Computed values

BaNiAl6 (P4/mmm)
functional: r²SCAN
σ_abs/V for a small spherical nanoparticle in water at λ = 400–700 nm: 11 μm²/μm³
σ_abs/V for a small spherical nanoparticle in water at λ = 700–1350 nm: 6.4 μm²/μm³

Ga2Rh4FeSc (P4/mmm, #123)
functional: r²SCAN
bulk modulus B0: 198 GPa

AlY4N3 (P6_3/mmc, #194)
functional: r²SCAN
average volume of yttrium atoms by Bader partitioning: 14.4 Å3
average volume of aluminum atoms by Bader partitioning: 33.3 Å3
average volume of nitrogen atoms by Bader partitioning: 16.3 Å3

Zr2Ru5SiB2 (P4/mbm)
functional: r²SCAN
nearest-neighbour bond length d(Ru–B): 2.21 Å
nearest-neighbour bond length d(Ru–Si): 2.56 Å
nearest-neighbour bond length d(Zr–B): 2.63 Å